Task: estimate the r²SCAN shifted to the HSE06 gap result for KDyGe₂O₆ (C2/c, monoclinic).
Answer: index of refraction at 589 nm for light polarized 14° from the c-axis 1.72, refractive index n_b at 589 nm 1.75 and refractive index at 589 nm for light polarized at 28° to a 1.76